Simulation summary

r2SCAN+rVV10 predicts that NaZnAsSe₃ [P2₁/m, #11] has a computed Eg^dir of 1.60 eV.
HSE06 predicts that RbAcSeS [R3m, #160] has a computed Eg^dir of 3.77 eV, a computed band gap in the presence of spin-orbit coupling of 3.48 eV and a computed minimum direct band gap with spin-orbit coupling of 3.65 eV.
HSE06 predicts that Ba₂OS [Pmn2₁, #31] has a computed Eg^dir of 3.26 eV and a computed band gap in the presence of spin-orbit coupling of 3.24 eV.
HSE06 gives KHg2(SO3)Cl3 [Cmc21] a computed Eg^dir of 4.11 eV, a computed band gap in the presence of spin-orbit coupling of 3.92 eV and a computed minimum direct band gap with spin-orbit coupling of 4.12 eV.